DFT results

Within HSE06, Cs<sub>4</sub>PtH<sub>6</sub> (space group Im-3m, #229) is found to have a calculated band gap of 0.00 eV.